First-principles data

Task: estimate the ωB97M-V/C-PCM//B3LYP-D4 result for the aqueous cleavage of the Si-O bond of Si(OH)3-OH by water (helped by H3PO4) (3 further explicit waters, etchant at 1 mol/L, associative path) (remark: this method missed its lab check).
Answer: free energy of the pre-reaction complex with respect to the isolated reactants at 25 °C 31.1 kJ/mol, Gibbs free energy at 25 °C of adduct intermediate Int1 referenced to the infinitely separated reactants 94.2 kJ/mol, Gibbs free energy change from the separated reactants to the second intermediate, an adduct, at 25 °C 69.7 kJ/mol and Gibbs energy ΔG of the post-reactive complex relative to the reactants at infinite separation (25 °C) 20.1 kJ/mol

Task: estimate the CCSD(T)//ωB97X-D3(BJ) result for gaseous NiCl2(OH2) (name: aquadichloronickel) (remark: not checked against measurements; an electronic state is unsure).
Answer: first vertical ionization energy 10.74 eV

Task: estimate the LAK on r²SCAN geometries result for the nearest metal to an H on metal at an O vacancy holding one H (charge +1) in a-InGaZnO (In:Ga:Zn = 1:1:2) (remark: such values missed their lab check; a learned potential made the glass; some sites include a lasting rearrangement of the glass).
Answer: magnitude of the ⁶⁷Zn quadrupole coupling constant C_Q, averaged over 9 sites where the metal is Zn 24.7 MHz, minimum magnitude of the ⁶⁷Zn quadrupolar coupling constant C_Q over 9 sites where that atom is Zn 19.5 MHz, largest absolute ⁶⁷Zn NQCC (C_Q) of 9 sites with Zn in that position 40.2 MHz, spread (1 s.d.) in the absolute value of the nuclear quadrupole coupling constant C_Q of ⁶⁷Zn among 9 sites where the atom is zinc 7.2 MHz, gallium-71 quadrupolar coupling magnitude C_Q averaged across 5 sites where the atom is gallium 15.3 MHz and lowest gallium-71 quadrupolar coupling magnitude C_Q across 5 sites where the atom is gallium 12.0 MHz

Task: estimate the r²SCAN+rVV10 result for polar orthorhombic (Pca21) Hf0.5Zr0.5O2 with Mg on 3.12% of the cation sites and compensating vacancies on 1.56% of the O sites ((111) film at +1% biaxial strain, one quasi-random Zr16Hf15MgO63 cell).
Answer: density 7.910 g/cm^3 and effective phonon frequency of the polar modes 295 cm⁻¹

Q: What does harmonic transition-state theory on r²SCAN+rVV10//rev-vdW-DF2 give for the reaction SiH2I2* → SiH2I* + I* on Ru/Si-terminated CsCl-type RuSi(110) (remark: the same calculation in rev-vdW-DF2 missed its lab check on barriers; it probably has a faster way to split; only an estimate, as no saddle converged)?
A: The lg(k_fwd/s⁻¹) at 200 °C is 11.1, the lg(k_fwd/s⁻¹) at 300 °C is 11.4, the lg(k_fwd/s⁻¹) at 400 °C is 11.6, the log₁₀(k_−1/s⁻¹), reverse step, per site with θ = 1 for each reacting adsorbate, T = 300 °C is 6.1 and the reactive sticking coefficient at 300 °C (log10) is 0.0.

Task: estimate the r²SCAN result for a N-for-O substitution in ordered Hf0.5Zr0.5O2 (Pc) (polar orthorhombic phase, Hf and Zr in alternate (001) planes, charge -1, at a 4-fold site of O, C1 symmetry, atom: the defect's N, with 2 Hf, 2 Zr and 3 O as neighbours).
Answer: Einstein wavenumber ν̃_E in the stiffest direction with the remaining atoms held fixed 682 cm⁻¹, Einstein wavenumber along the intermediate principal axis (all other atoms fixed) 597 cm⁻¹ and Einstein wavenumber along the softest principal axis (all other atoms fixed) 541 cm⁻¹

Task: estimate the rev-vdW-DF2//r²SCAN+rVV10 result for the reaction HfCp(NMe2)3 → C11H22HfN3* + H* (by C-H scission; HfCp(NMe2)3 = (cyclopentadienyl)tris(dimethylamido)hafnium) at a full inhibitor layer of aniline (bound by aniline → C6H6N* + ½ H2; 1.9 per nm²), less one molecule per cell, on bare Ru(0001) (1.57 nm² cell) (remark: not checked against measurements).
Answer: apparent barrier (transition state vs. separated reactants) -1.37 eV, activation barrier relative to the adsorbed state 0.46 eV, E_TS(inhibited) − E_TS(uninhibited), each at its best site 0.96 eV and energy of the adsorbed products relative to the separated reactants -2.42 eV

Q: What does rev-vdW-DF2//r²SCAN+rVV10 give for HfCp2Me2 adsorbed on amorphous SiO2 with 2.1 OSiMe3 and 2.1 OH per nm² (coverage 0.69 per nm², intact) (remark: not checked against measurements; one small patch, and a learned potential made the glass; the surface is metastable, as it has a lower form)?
A: The adsorption energy E_ads (negative = exothermic) is -0.73 eV.

Task: estimate the transition-state theory on HSE06-D3(BJ)//r²SCAN+rVV10 result for HfCl4 adsorbed on a full inhibitor layer of 3-hexyne (bound by hexyne + H* → C6H11*; 2.7 per nm²) on a-TiO2 (4.1 OH/nm²) (1.46 nm² cell) (remark: not checked against measurements; one patch of a glass that a learned potential made; with estimated vibrations).
Answer: E_a(molecular desorption, 250 °C) in the Arrhenius rate law 2.11 eV, base-10 logarithm of the rate constant for desorption of the intact molecule in s⁻¹ at 150 °C -7.3, base-10 logarithm of the rate constant for desorption of the intact molecule in s⁻¹ at 250 °C -2.5 and base-10 logarithm of the rate constant for desorption of the intact molecule in s⁻¹ at 350 °C 0.7

Q: What does r²SCAN-D4/SMD//B3LYP-D4 with no outer waters give for the aqueous conversion of [Zn(P2O7)(H2O)4]²⁻ (octahedral, singlet, ligand bound by 2 phosphoryl O) to [Zn(P2O7)(H2O)3]²⁻ (trigonal bipyramidal, singlet, ligand bound by 2 phosphoryl O) (balanced by liquid water; ligand, in any protonation state: pyrophosphate) (remark: not checked against measurements)?
A: The standard Gibbs energy difference (products − reactants) at 25 °C is 6.9 kJ/mol.

Q: What does HSE06 on r²SCAN+rVV10 geometries give for polar orthorhombic (Pca21) HfO2 with Al on 6.25% of the cation sites and compensating vacancies on 1.56% of the O sites (clamped to the polar phase's (111) plane at +3% biaxial strain, in its own lowest orientation, one quasi-random Hf30Al2O63 cell) (remark: not checked against measurements; the best-oriented polar phase is strongly distorted)?
A: The energy relative to the monoclinic film is 40.0 meV per formula unit.

Task: estimate the r²SCAN with spin–orbit coupling result for Pt5Ga3 (Cmmm) (r2SCAN structure, axes c < a < b) (remark: the lattice has imaginary phonons at 295 K in one or more functionals).
Answer: ρλ along the a axis at constant λ 10.2 ×10⁻¹⁶ Ω m², resistivity–mean free path product for transport along b, constant-λ approximation 32.5 ×10⁻¹⁶ Ω m², ρ₀λ product along c (constant mean free path approximation) 13.4 ×10⁻¹⁶ Ω m² and resistivity × mean free path (constant MFP, based on direction-averaged conductivity) 14.8 ×10⁻¹⁶ Ω m²

Q: What does r²SCAN-D4//ωB97X-D3(BJ) give for gaseous RuH3 (name: ruthenium trihydride) (remark: not checked against measurements; a ground state's spin is unsure)?
A: The EA_adiab is 1.00 eV and the VDE of the anion is 0.97 eV.

Q: What does HSE06 give for an O vacancy in amorphous InGaZnO4 of low density (5.24 g/cm³) (168-atom sample no. 5) (remark: a learned potential made the glass; not checked against measurements; corrected for the glass's own relaxation)?
A: The percolation threshold energy for long-range hopping above the most stable site, charge state +2 is 2.09 eV.

Task: estimate the r²SCAN-D4//ωB97X-D3(BJ) result for gaseous InH(NMe3) (name: hydrido(trimethylamine)indium) (remark: not checked against measurements; the ion is at best metastable).
Answer: vertical detachment energy of the anion (weakly bound fragments) 0.49 eV

Q: What does r²SCAN with semicore states give for an O atom (bonded to 2 In and 2 Zn at 1.97 to 2.18 Å) in a-InGaZnO (In:Ga:Zn = 2:1:2) (defect-free, quenched sample 4) (remark: such values missed their lab check; a learned potential made the glass)?
A: The oxygen-17 quadrupolar coupling C_Q is -1.82 MHz.

Task: estimate the r²SCAN+rVV10 with HSE06 band edges + a hydrogenic model with r²SCAN's band mass result for interstitial Cu in α-SnO (P4/nmm) (remark: an unsure finite-size correction; a lower state may be missing; less sure for a partly filled d or f shell; this method missed its lab check).
Answer: charge-state transition level (0/+) referenced to the VBM 0.26 eV and charge-state transition level (0/+) under the CBM 0.01 eV

Task: estimate the ωB97X-D3(BJ) result for Ga(CH3)3 + SiCl2 → Ga(SiCl2CH3)(CH3)2 (insertion, gas phase).
Answer: gallium–carbon distance across the broken bond in the product 3.72 Å, Ga-C Mayer BO (cleaved bond, product) 0.00, interatomic distance R(Ga-Si) of the newly created bond in the product 2.40 Å, Mayer bond order (MBO) of the newly formed Ga–Si bond in the product 0.84, interatomic distance R(Si-C) of the newly created bond in the product 1.86 Å and Mayer bond order (MBO) of the newly formed Si–C bond in the product 1.15

Q: What does rev-vdW-DF2 give for MoCp(NO) adsorbed on Mo(321) (remark: this method missed its lab check; some starts fell apart, so it may be short-lived)?
A: The ΔE_form, energy zero set by solid Mo and CH4, NH3, H2O and H2 gases is 4.21 eV.

Task: estimate the ωB97M-V//ωB97X-D3(BJ) result for gaseous GaH2(PMe3) (name: dihydrido(trimethylphosphine)gallium) (remark: not checked against measurements).
Answer: ionization energy (adiabatic) 5.21 eV

Task: estimate the r²SCAN-D4//PBE0-D3(BJ) result for the gas-phase reaction [ZnFCl]2 → 2 ZnFCl (remark: not checked against measurements).
Answer: Δ_dissH(298 K) 134.9 kJ/mol

Q: What does r²SCAN ΔSCF on r²SCAN+rVV10 geometries give for a surface Hf atom (bonded to 5 O, and to O of the adsorbate; 0.9 Å below the adsorbate-free surface's top heavy atom) beside intact adsorbed EtOH on clean m-HfO2(001) (coverage 0.95 per nm²) (remark: its lab check passed, but had no case like this; the surface is metastable, as it has a lower form; its calibration, in a metal, may not carry over; at best metastable, as a reacted form is lower; less sure for a transition metal in a compound)?
A: The binding energy E_b of the hafnium 4f7/2 level with respect to the vacuum level of the surface without adsorbates (calibrated to one measured line) is 22.22 eV.

Q: What does ωB97M(2) with measured sublimation enthalpies give for the reaction Rh(hfac)(CO)2(g) + 8/7 (CH3)3CNH2(g) → Rh(s) + 45/14 C2H2(g) + 8/7 HCN(g) + 4 CO(g) + 6 HF(g) (hfac: hexafluoroacetylacetonate) (remark: the same calculation in ωB97M-V missed its lab check)?
A: The Δ_rH(298 K) is 9.13 eV.

Q: What does PBEsol give for interstitial oxygen in an amorphous Al2O3 stack between TaN(001) electrodes (1.9 Å from the electrode's outer plane at interface 1, 8.0×10¹³ per cm²) (remark: one site in one model; another form of the defect shifts it differently; only its sign was checked against measurements)?
A: The ΔSBH for electrons (positive = increase in effective work function) is 0.52 eV.